1. Sr5Ge2N6 (C2/c), Sr vacancy (VSr), site 8f at 0.16 0.41 0.72, in equilibrium with the phases into which the crystal would decompose: r2SCAN with HSE06 band edges (remark: further charges may be stable) formation energy with Fermi level at valence band top (charge -1) 5.04 eV, formation energy with Fermi level at valence band top (charge -2) 5.83 eV
2. Cu2CdSnSe2S2 (Fmm2), S vacancy (VS), in the growth that favours it most: r2SCAN with HSE06 band edges (remark: further charges may be stable) formation energy with Fermi level at valence band top (charge 0) 1.10 eV